At the r²SCAN+rVV10 level, SF$_6$ on α-cristobalite SiO$_2$ (101) with 4.9 F per square nanometre (0.61 intact molecules per nm²) shows a shortest nonbonded distance from F of the adsorbed species to Si of the substrate surface of 3.30 angstrom and a largest Δr(S–F) upon adsorption of 0.014 angstrom.